Simulation summary

Calculations on orthorhombic Ba$_4$Cu$_2$Si$_{21}$ (space group Ama2, No. 40) with r2SCAN yield a nearest-neighbour Si–Si distance of 2.33 Å, a closest Cu–Si contact distance of 2.34 Å and a closest Ba–Si contact distance of 3.28 Å.